formula; space group; case; functional; remark; ΔEf [eV]
tetragonal Al3 Mg1 Sr1; #119; neutral point defect Vac_Mg, 45-atom cell, from the pure elements; r2SCAN-L; doubtful: it includes the strain energy of another functional's geometry; 1.18
GeTe; -; neutral Ge vacancy in a sheet, 36-atom cell, Ge-rich; HSE06; doubtful: it includes the strain energy of another functional's geometry; 1.04
monoclinic La2 Ni1 O6 Zn1; #12; neutral point defect Vac_Ni, 40-atom cell, from the pure elements; GGA-PBEsol; doubtful; 6.46
Hf2TiNbSi8; C222; neutral Si vacancy (next to 2 Hf, 9 Si and 3 Ti), 36-atom cell, from the pure elements; HSE06; doubtful: it includes the strain energy of another functional's geometry; 2.34
monoclinic Hf2 N8 Nb1 Zr5; #10; neutral point defect Vac_N (next to 2 Hf and 4 Zr), 32-atom cell, from the pure elements; r2SCAN+D3(BJ); doubtful: it includes the strain energy of another functional's geometry; 3.83
Ni6BSn2; Fm-3m; neutral Ni vacancy, 36-atom cell, from the pure elements; PET-OMat-S (machine-learned potential); -; 0.91
monoclinic Ag1 Au1 Bi1 Se3; #11; neutral point defect Au_Bi, 24-atom cell, from the pure elements; r2SCAN+rVV10; doubtful: it includes the strain energy of another functional's geometry; 1.62
trigonal Cl6 In1 Ni1 Rb1; #149; neutral point defect In_i, 27-atom cell, from the pure elements; MACE-MPA-0 (machine-learned potential); -; 0.23
orthorhombic Ga5 In1 P6; #25; neutral point defect In_Ga (site 2 of 3), 24-atom cell, from the pure elements; GGA-PBEsol; -; 0.55
NiAg2CuO4; P2/m; neutral Cu interstitial, 32-atom cell, from the pure elements; HSE06; doubtful: it includes the strain energy of another functional's geometry; 1.57
Ti2TaMoS8; Imm2; neutral Ta-on-Ti antisite, 24-atom cell, from the pure elements; TM; doubtful: it includes the strain energy of another functional's geometry; 0.50
trigonal S4 Te2 Zr3; #156; neutral point defect Vac_S (site 2 of 4), 36-atom cell, from the pure elements; rVV10; -; 4.09
tetragonal ordered Mg0.5Zn0.5Sc; #99; neutral point defect Vac_Zn, 32-atom cell, from the pure elements; HSE06; doubtful: it includes the strain energy of another functional's geometry; 1.37
trigonal As1 B6 P2 Sb3; #156; neutral point defect B_Sb (site 2 of 3), 48-atom cell, from the pure elements; LDA; doubtful: it includes the strain energy of another functional's geometry; 2.00
monoclinic ordered MgGa1.5Al0.5O4; #12; neutral point defect Vac_O (next to 2 Ga and 2 Mg), 28-atom cell, from the pure elements; SevenNet-0+D3(BJ) (machine-learned potential); -; 5.65
tetragonal Ca2 Cu1 N2; #139; neutral point defect Vac_Ca, 25-atom cell, from the pure elements; PET-MAD-S 1.6 (machine-learned potential); -; 5.98
orthorhombic ordered Mg0.5Zn0.5O; #65; neutral point defect Zn_Mg (site 2 of 2), 24-atom cell, from the pure elements; MACE-MPA-0 (machine-learned potential); -; 2.87
monoclinic C5 Si7; #6; neutral point defect Vac_C (site 1 of 5), 48-atom cell, Si-rich; GGA-PBEsol; -; 1.82
MgPd14In; P4/mmm; neutral In-on-Pd antisite (site 1 of 5), 32-atom cell, from the pure elements; HSE06; doubtful: it includes the strain energy of another functional's geometry; -2.17
CuPt-type PdAg; -; neutral point defect Vac_Pd, 32-atom cell, Pd-rich; HSE06; doubtful: it includes the strain energy of another functional's geometry; 1.42
Al7As5Sb2; R3m; neutral Al vacancy (site 6 of 7), 42-atom cell, from the pure elements; GGA-PBEsol; -; 1.42
cubic Lu1 Na1 O8 Pd6; #200; neutral point defect Vac_O, 32-atom cell, from the pure elements; r²SCAN; -; 3.17
rhombohedral Sc2Se3 (scandium(III) selenide); #148; neutral point defect Sc_i, 40-atom cell, Sc-rich; LDA; doubtful: it includes the strain energy of another functional's geometry; -2.19
ScV2B6; P6/mmm; neutral B interstitial, 27-atom cell, from the pure elements; LDA; doubtful: it includes the strain energy of another functional's geometry; 3.21
hexagonal Be1 Cr1 S7 Y3; #173; neutral point defect Cu_i, 24-atom cell, from the pure elements; r2SCAN+rVV10; "not the ground state; doubtful: it includes the strain energy of another functional's geometry"; 0.75
ZnMnAsO; P4/nmm; neutral As-on-Mn antisite, 32-atom cell, from the pure elements; HSE06; doubtful: it includes the strain energy of another functional's geometry; 2.80
tetragonal Ca1 Pd6 Ta1; #123; neutral point defect Vac_Ta, 32-atom cell, from the pure elements; r2SCAN+SOC; doubtful; 3.64
orthorhombic ordered Cd0.5Hg0.25Zn0.25Se; #38; neutral point defect Vac_Cd, 32-atom cell, from the pure elements; MACE-MPA-0+D3(BJ) (machine-learned potential); -; 1.90
trigonal Pd1 Te4 Ti1; #164; neutral point defect Ti_Pd, 24-atom cell, from the pure elements; rVV10; -; -0.73
trigonal Ba2 Na1 O9 Ta3; #164; neutral point defect Vac_Ta (site 1 of 2), 30-atom cell, from the pure elements; GGA-PBEsol; -; 5.71
tetragonal Ca3 Pt4 Y1; #139; neutral point defect Vac_Pt, 32-atom cell, from the pure elements; r2SCAN+SOC; doubtful: it includes the strain energy of another functional's geometry; 1.43
trigonal Hf2 Nb1 Se2 Te4; #156; neutral point defect Vac_Se (site 1 of 2), 36-atom cell, from the pure elements; PET-OMAD-S (machine-learned potential); doubtful: it includes the strain energy of another functional's geometry; 3.74